Simulation summary

clean AlAs(001)-c(4×4)β, neutral C atom on As's site, 1.28 nm² cell
functional: r²SCAN+rVV10
remark: this method missed its lab check; a carrier lies partly on the slab's underside; may include the trapping of the dopant's carrier
energy change on moving the substituent from the eighth atomic layer to the outermost layer (negative if favourable): 0.69 eV
segregation energy from the eighth atomic layer to the second atomic layer (a fourfold site next to two anions) (negative if favourable): -0.01 eV
segregation energy from the eighth atomic layer to the second atomic layer (a threefold site next to one anion) (negative if favourable): 0.10 eV
segregation energy E(L4) − E(L8): -0.66 eV
E$_{seg}$, L8 → L6 (negative if favorable): 0.00 eV